Simulation summary

Crystal	Space group	measured	Functional	Remark	Result
Zr3Ta6BC2	C2/m	-	AM05	-	density of states N(E) averaged over approximately EF ± 0.4 eV 0.586 states/eV per atom
HgMg3S2Te2	R3m	-	M05-2X	-	calculated band gap 3.07 eV
ZrCuSn	P63/mmc	-	PBEsol	without LO-TO splitting	highest Γ-point phonon frequency 226 cm-1
Cd2Ga2O5	R3m	-	MACE-MPA-0 (machine-learned potential)	-	GH 22.91 GPa; E_Hill 64.85 GPa; second-order elastic constant C11 149.2 GPa; second-order elastic constant C12 123.0 GPa; second-order elastic constant C13 92.63 GPa; second-order elastic constant C33 246.1 GPa
Lu2ScS4	Cm	-	PBEsol	-	density of states N(E) averaged over approximately EF ± 0.4 eV 0.260 states/eV per atom; GH 46.75 GPa; E_Hill 113.3 GPa; highest phonon frequency at q = 0 for the cell used in the calculation 350.0 cm-1; mixing energy relative to Sc3S4 and Lu3S4 in the C2/m structure 2.237 meV per atom; Poisson's ratio (Voigt–Reuss–Hill average) 0.212
ReRh2	Cmcm	-	r²SCAN	-	length of lattice vector a 2.703 Å; b-axis lattice constant 14.19 Å; unit-cell edge length c 4.341 Å; crystallographic density Dx 15.64 g cm⁻³; mean NN distance 2.662 Å; shortest Rh–neighbor distance in the first coordination shell 2.646 Å
ScInW2O8	P-3m1	-	PET-MAD-S 1.6 (machine-learned potential)	-	second-order elastic constant C44 15.30 GPa; Poisson's ratio (Voigt–Reuss–Hill average) 0.280; longitudinal wave velocity of the polycrystalline aggregate 3.481 km/s; transverse sound velocity vt of the polycrystalline aggregate 1.924 km/s; θD from the mean sound velocity 243.6 K
LaNbO4	F-43m	LaNbO4 (C2/c): refractive index 2.087 (at 589 nm, least principal value)	r2SCAN+D3(BJ)-ATM	-	min. optical phonon freq. at Γ (imag. as negative) 33.57 cm-1; average ε∞ 2.254; n∞ (orientational average) 1.502; birefringence (ne − no) 0.000